compound  space group  method  remark  magnetization M [μB per atom]
CoAg  P-6m2  SCAN  -  0.92
MgVPBr  Pmm2  WC  -  0.74
MnPd  R-3m  PBE  not the ground state  2.11
GdPt2P2  P4/nmm  PBE+U  -  1.42